MgAu5Ge (P4/mmm); r²SCAN; unscreened intraband plasma energy 7.09 eV; lowest bare plasma energy over all polarisations 6.66 eV; −ε1/ε2 at 633 nm 1.3; solar absorptance αs (opaque) 24 %; luminous transmittance of a 10 nm thick film 37 %; width of the hyperbolic region 0.00 eV